Mn₂Pt₉Bi [P4/mmm] | r²SCAN | field gradient Vzz (Mn) -0.22 ×10²¹ V/m² | field gradient's asymmetry (Mn) 0.00 | quadrupole coupling size (Mn) 1.78 MHz | highest NQR line (Mn) 0.535 MHz | field gradient Vzz (Bi) 18.4 ×10²¹ V/m² | field gradient's asymmetry (Bi) 0.00
RbBaRhH₆ [F4̄3m] | r²SCAN shifted to the HSE06 gap | refractive index at long wavelengths 1.88 | electronic permittivity 3.53 | refractive index at 589 nm 1.93 | Abbe number 24 | onset of direct absorption at 1 per μm 4.31 eV | calculated onset above band gap 0.07 eV
Fr₃KCd₂F₉ [P3̄m1] | r²SCAN | magnetisation 0.039 T | spin polarisation at Fermi level -100 %
Ba₂LaMoO₆ [C2/m] | r²SCAN+U | elastic constant (C44) 26.0 GPa | elastic constant (C55) 67.0 GPa | elastic constant (C66) 27.0 GPa | elastic constant (C15) 15.6 GPa | elastic constant (C25) -18.9 GPa | elastic constant (C35) -16.8 GPa
CaPt₄Sn [F4̄3m] | r²SCAN | states at the Fermi level per eV per atom of its element (Ca 3d) 0.16 | states at the Fermi level per eV per atom of its element (Pt 5d) 0.51 | states at the Fermi level per eV per atom of its element (Sn 5s) 0.025 | states at the Fermi level per eV per atom of its element (Sn 5p) 0.72
Cs₅NaCl₆ [C2/m] | r²SCAN+rVV10 | electron effective mass 0.45 m_e
Ca₃In₂Ge₃ [Cmcm] | r²SCAN | states at the Fermi level 0.27 per eV per atom
BaZnCm₂O₅ [I4/mcm] | r²SCAN | largest spin moment within a sphere 6.31 μB | mean spin splitting in the top 1 eV of filled states 0.037 eV | mean spin splitting in the bottom 1 eV of empty states 0.028 eV | best other order less best altermagnet 0.0 meV per magnetic atom
La₂Te₅ [Cmcm] | r²SCAN+rVV10 | elastic constant (C11) 96.4 GPa | elastic constant (C12) 18.1 GPa | elastic constant (C13) 56.2 GPa | elastic constant (C22) 65.2 GPa | elastic constant (C23) 18.0 GPa | elastic constant (C33) 96.6 GPa
Ge₃TeSe₂ [Cmc2₁] | r²SCAN+rVV10 | nearest neighbours (Ge–Se) 2.52 Å | nearest neighbours (Ge–Te) 2.73 Å
SbP5 [Cm] | r²SCAN+rVV10 | gap slope with pressure -565 meV/GPa | calculated gap slope with log volume 7.29 eV | calculated least direct gap slope with log volume 6.84 eV | hydrostatic bulk modulus 12.9 GPa
Ti₂Pd₃Au₂ [C2/m] | r²SCAN | volume 15.8 Å³/atom